{"compound": "diamond cubic Si", "space_group": "Fd-3m", "system": "Ga on Si's site next to Sn on Si's site, charge 0, spin 1/2, about C3v symmetry, nucleus: Si with 4 Si at 2.35 to 2.36 Å, 3.87 Å from the atom with the most spin, mean of 3 alike", "method": "HSE06 hybrid DFT", "remark": "probably depends on the cell's size; the isotropic part lacks core polarization", "²⁹Si Fermi contact term [MHz]": -6.25, "anisotropic ²⁹Si hyperfine constant b (A∥ = a + 2b) [MHz]": -4.17}